(0001)-oriented Rh2NiAl4 surface in R-3m, 6.7 Å film | r²SCAN | avg. NN distance r_NN: 2.455 Å | z_max − z_min of the slab's atomic positions: 4.899 Å | min. internuclear distance: 2.449 Å
(10-11)-oriented RhCo2Al4 surface in R-3m, 10.4 Å film | r²SCAN | avg. NN distance r_NN: 2.408 Å | z_max − z_min of the slab's atomic positions: 9.366 Å | min. internuclear distance: 2.373 Å
(100)-oriented ZrRuPdGa surface in I-4m2, 4.2 Å film | r²SCAN | avg. NN distance r_NN: 2.589 Å | z_max − z_min of the slab's atomic positions: 2.554 Å | min. internuclear distance: 2.586 Å
Cu2Al5, (101)-oriented film, about 8 Å thick, with Pt for the outermost Cu | GGA-PBEsol | avg. NN distance r_NN: 2.596 Å | z_max − z_min of the atomic positions: 7.701 Å | minimum distance d_min from a substitution site to any atom in the rest of the slab: 2.498 Å
(100)-oriented Ti5Si surface in Cmmm, 9.8 Å film | r²SCAN | avg. NN distance r_NN: 2.685 Å | z_max − z_min of the slab's atomic positions: 7.792 Å | min. internuclear distance: 2.627 Å
(100)-oriented AuSn5P4 surface in I4/mmm, 7.8 Å film | GGA-PBEsol | avg. NN distance r_NN: 2.656 Å | z_max − z_min of the slab's atomic positions: 6.281 Å | min. internuclear distance: 2.622 Å
(100)-oriented InGa4Al surface in C2/m, 10.2 Å film | GGA-PBEsol | avg. NN distance r_NN: 2.723 Å | z_max − z_min of the slab's atomic positions: 8.824 Å | min. internuclear distance: 2.563 Å
(110)-oriented Ti5NbCo4 surface in P4/mmm, 8.3 Å film | r²SCAN (remark: doubtful) | avg. NN distance r_NN: 2.502 Å | z_max − z_min of the slab's atomic positions: 6.479 Å | min. internuclear distance: 2.382 Å
(010)-oriented manganese(II) orthogermanate surface in Pbam, 13.9 Å film | HSE (remark: not the ground state) | avg. NN distance r_NN: 1.944 Å | z_max − z_min of the slab's atomic positions: 12.57 Å | min. internuclear distance: 1.837 Å
WReSSe3 in Pmn21, 2D form, 1 layer | r²SCAN+D3(BJ) | avg. NN distance r_NN: 2.463 Å | z_max − z_min of the atomic positions: 3.535 Å | lattice constant a: 3.220 Å | b lattice parameter: 5.664 Å
(001)-oriented TiNb2Ge6 surface in C222, 20.3 Å film | r²SCAN | avg. NN distance r_NN: 2.640 Å | z_max − z_min of the slab's atomic positions: 18.30 Å | min. internuclear distance: 2.582 Å
CaZn2GaAl in I-4m2, (100) surface, 10.1 Å film | r²SCAN | avg. NN distance r_NN: 2.640 Å | z_max − z_min of the slab's atomic positions: 8.428 Å | min. internuclear distance: 2.444 Å